{"formula": "ligand exchange Sn(N(CH3)2)4 + SiH2Cl2 → Sn(N(CH3)2)3Cl + SiH2ClN(CH3)2 in the gas phase", "xc": "ωB97X-D3(BJ)", "entropy of activation at 298 K and 1 bar (singlet pathway, from separated reactants) [J/(mol K)]": -202.0, "ΔZPE‡ (singlet, relative to separated reactants) [kJ/mol]": 11.8}
{"formula": "amorphous In-Zn oxide (In:Zn = 1:1)", "case": "In atom (bonded to 6 O; 3.91 Å from the defect) at an O vacancy with one H 2.3 Å away (charge -1; as H on metal; the missing O was bonded to 1 In and 3 Zn; the metals nearest to the vacant site are In at 1.9 Å, Zn at 2.0 Å, Zn at 2.2 Å, Zn at 2.2 Å and In at 3.0 Å)", "xc": "r2SCAN meta-GGA", "remark": "such values missed their lab check, which had only other elements; a learned potential made the glass; it may ionize in a larger cell; metals trap two of the electrons, and in HSE06 such forms are almost never as stable as charge +1", "indium-115 quadrupolar coupling C_Q [MHz]": 166, "asymmetry parameter of the nuclear quadrupole interaction": 0.38}
{"formula": "amorphous Ta2O5 with 4.7 OH per nm²", "case": "surface O atom (bonded to 2 Ta, and to Ti of the adsorbate; 3.2 Å below the adsorbate-free surface's top heavy atom) beside the adsorbed product of the step O-H* + O-Ti(NMe2)3* → (O)2Ti(NMe2)2* + HNMe2 (earlier: Ti(NMe2)4 binds at O-H and loses NMe2 as HNMe2), coverage 0.79 per nm²", "xc": "r2SCAN+rVV10", "remark": "one small patch, and a learned potential made the glass; the surface is metastable, as it has a lower form; the product may have lower forms", "smallest bonded O–Ta distance [angstrom]": 1.88, "maximum O–Ta bond length [angstrom]": 2.12, "bond length between surface O and adsorbate Ti [angstrom]": 2.30}
{"formula": "amorphous mixed oxide of indium, gallium and zinc in the atomic proportions 2:1:3", "case": "O atom (neighbours Zn at 2.03 Å (which has 4 O), In at 2.10 Å (5 O), Zn at 2.17 Å (5 O), In at 2.17 Å (6 O); 3.36 Å from the defect) at an O vacancy (charge 0; the missing O was bonded to 2 In and 2 Zn; nearest metals Zn at 1.4 Å, In at 1.8 Å, Zn at 1.9 Å, In at 2.5 Å and In at 3.5 Å), 1 eV line broadening, absolute energy scale set by the measured peak of ZnO", "xc": "r2SCAN with half a core hole", "remark": "not checked against measurements; a learned potential made the glass", "absolute height of the 1st of 3 peaks in the oxygen K-edge absorption spectrum [Mb]": 0.91, "maximum cross-section σ_max of O K-edge absorption peak 2 of 3 [Mb]": 0.84, "O K-edge NEXAFS cross section at the 3rd of 3 maxima [Mb]": 0.90}
{"formula": "an adlayer of Me-amd on Al/Cu-terminated θ-CuAl2(101)", "case": "1.41 nm² cell, Me-amd: N,N'-dimethylacetamidinate", "xc": "r2SCAN+rVV10//rev-vdW-DF2", "remark": "not checked against measurements", "ΔEf per adsorbate at θ = 0.7 nm⁻² (ref. CH4(g), NH3(g), H2(g)) [eV]": 3.36, "ΔEf per adsorbate at θ = 1.4 nm⁻² (ref. CH4(g), NH3(g), H2(g)) [eV]": 3.35, "ΔEf per adsorbate at θ = 4.3 nm⁻² (ref. CH4(g), NH3(g), H2(g)) [eV]": 4.07}
{"formula": "amorphous In-Ga-Zn oxide (In:Ga:Zn = 4:2:3)", "case": "Ga atom (neighbours O at 1.84, 1.86 and 1.90 Å; nearest metal Zn at 3.14 Å; 1.94 Å from the defect) with the most spin in its sphere at an O vacancy holding one H (charge 0; as H on metal; the missing O was bonded to 1 In, 1 Ga and 2 Zn; nearest metals Zn at 1.8 Å, Ga at 1.9 Å, Zn at 2.1 Å, In at 2.6 Å and Zn at 3.3 Å)", "xc": "HSE06 on r2SCAN geometries", "remark": "a learned potential made the glass; it may ionize in a larger cell; this form is never the stable one in HSE06", "s-orbital spin population in the atom's PAW sphere [electrons]": 0.125, "p contribution to the atom's net spin in its projector augmented-wave (PAW) sphere [electrons]": 0.089, "d-orbital spin population in the atom's PAW sphere [electrons]": 0.010}
{"formula": "amorphous Ga-Zn oxide (Ga:Zn = 5:1)", "case": "O atom (bonded to 3 Ga at 1.84 to 1.90 Å), defect-free, quenched sample 3", "xc": "LAK on r2SCAN geometries", "remark": "such values missed their lab check; a learned potential made the glass", "¹⁷O quadrupole coupling C_Q (eQV_zz/h) [MHz]": 5.16}
{"formula": "aqueous reaction of the HF2⁻ ion with Al(OH)2(H2O)–OSi(OH)3 (a molecular model of aluminum silicate) to cleave the Al–O linkage", "case": "3 additional explicit water molecules, 1 M etchant, pathway in which the metal first binds the incoming group", "xc": "ωB97M-V/C-PCM//B3LYP-D4", "remark": "this method missed its lab check; includes the metal's uptake of water; the metal may hold too few waters; forms with a further bridge, which can be much lower, were left out", "ΔG of the reactant complex vs. separated reactants (25 °C) [kJ/mol]": -21.7}
{"formula": "fragmentation of surface-bound Mo(NH3)I2 into surface-bound MoI2 and NH3 on the (001) face of beta-Mo2N terminated by molybdenum and nitrogen", "xc": "RPBE//rev-vdW-DF2", "remark": "the barrier may be far too high, as the path may not begin at the reactant's lowest pose", "reaction barrier measured from the adsorbed reactant [eV]": 0.67}
{"formula": "AlN(10-10), with one NH2 on each top Al and one H on each top N", "case": "reaction N-AlEt2* + NH2 → N-AlEt(CH2CH2)* + NH3 (hydrogen abstraction by a radical; following N-H* + AlEt3 → N-AlEt2* + C2H6; the grafted Al is bonded to one N and one NH2 of the surface), 0.93 nm² cell", "xc": "rev-vdW-DF2//r2SCAN+rVV10", "remark": "not checked against measurements", "E_rxn (non-interacting reactants to non-interacting products) [eV]": -0.73, "energy of reaction with all products still adsorbed, relative to the isolated reactants [eV]": -1.13, "E_des of the gas-phase product [eV]": 0.40}
{"formula": "thermal ALD of Ni on Ni(111) from NiCp2, then H2O", "case": "doses: 10 Pa for 2 s then 100 Pa for 10 s, with 5 s purges", "xc": "a mean-field microkinetic model on optB88-vdW//rev-vdW-DF2 (worse than guessing on published processes)", "remark": "this model missed its lab check; the model has no sink for the precursor's carbon, so any that stays limits growth", "bottom of the ALD process temperature window, scan of 50–400 °C [°C]": 300}
{"formula": "solid Ru(C17H29)(CO)2H (C17H29 has SMILES CC(C)c1c[c-](C(C)C)c(C(C)C)c1C(C)C)", "case": "molecular crystal in C2/c with Z = 4 in the primitive cell, ordered approximant of a disordered structure", "xc": "rev-vdW-DF2", "remark": "this method missed its lab check on differences between like compounds; probably too high, as the crystal has no thermal expansion or disorder", "sublimation entropy ΔS_sub at 298 K and 1 bar [J/(mol K)]": 238}